Simulation summary

Crystal & Space group & Method & Calculated band gap [eV] \\
\hline
LiAg3Si2O6 & Pc & HSE06 & 2.3 \\
PON & P2₁2₁2₁, orthorhombic & HSE06 & 6.8 \\
strontium mercury titanium oxide (SrHg₃Ti₄O₁₂) & Im-3, cubic & r2SCAN & 2.0 \\
zinc gold gallium telluride (Zn₂AuGaTe₄) & I-42m, tetragonal & HSE06 & 1.2 \\
SnLi₃Sb₃Te₆Se & R3, rhombohedral & r2SCAN & 0.5 \\
sodium magnesium scandium selenide (NaMgScSe₃) & R3m, rhombohedral & HSE06 & 2.5 \\
copper cadmium aluminum telluride (CuCd₂AlTe₄) & I-4, tetragonal & r2SCAN+rVV10 & 1.2 \\
Sn₄Ag₃Cu₃Ge₆P₁₂ & R3m, rhombohedral & HSE06 & 0.5 \\